Calculated properties

In3GaN4 (P-43m)
functional: LAK
calculated electronic band gap: 0.46 eV

NaLiBi2O6 (sodium lithium bismuth oxide) (No. 146)
functional: MACE-MPA-0 (machine-learned potential)
incompressibility: 87 GPa

Mn-Pt-Ga compound Mn2PtGa (No. 47)
functional: PBEsol
total magnetic moment per atom: 0.00 μB per atom

Ge2ZrTiO6 (No. 107)
functional: revPBE
conduction-band effective mass: 0.45 mₑ